Calculated properties

transition-state theory on r²SCAN+rVV10 gives tricarbonyl(trimethylenemethane)ruthenium adsorbed on a full inhibitor layer of acetylacetone (enol) (bound by Hacac + OH* → C5H7O2* + H2O; 2.8 per nm²), less one molecule per cell, on Cu2O(100) slab with 5.6 bridge-bonded OH per nm² (native Cu oxide model) (1.43 nm² of surface per supercell) (remark: not checked against measurements; with estimated vibrations) an Arrhenius activation energy for molecular desorption (250 °C) of 0.53 eV, a log10 of the pre-exponential for desorption of the adsorbed molecule without reaction, in s⁻¹, at 250 °C of 17.6, a base-10 logarithm of the rate constant for desorption of the intact molecule in s⁻¹ at 150 °C of 11.2 and a base-10 logarithm of the rate constant for desorption of the intact molecule in s⁻¹ at 250 °C of 12.5.

RPBE gives Mo(110)-supported Ti5 cluster (without surface reaction) (remark: the same calculation in r2SCAN+rVV10 missed its lab check) an energy of the heaped or upright form less the flat-lying form of 1.65 eV.